{"formula": "RbK5Bi2", "sg": "P3m1, No. 156", "xc": "r2SCAN+rVV10", "m_h (∥ ab) [m_0]": 6.6, "hole mass parallel to the c-axis [m_0]": 3.4}
{"formula": "SrTe3", "sg": "P4/mmm", "xc": "r2SCAN+rVV10", "density of states at the Fermi energy including spin-orbit interaction [per eV per atom]": 0.30}
{"formula": "PbSb2Te4", "sg": "R-3m, No. 166", "xc": "r2SCAN+rVV10", "energy separation between the two highest valence bands [eV]": 0.69}
{"formula": "Cu3Mn2F12·12H2O", "sg": "P-1, No. 2", "xc": "r2SCAN+U", "VB effective density of states at room temperature [per cm³]": 2.6e+20, "E(VB) − E(VB−1) in the spin channel of the valence-band maximum [eV]": 0.00, "depth of the opposite-spin valence-band top below the VBM [eV]": 0.78}